Ga1 Pt1 Sn1 (space group F-43m, No. 216), (1 1 1) surface by RPBE -> CH3 adsorption energy (RPBE) 0.74 eV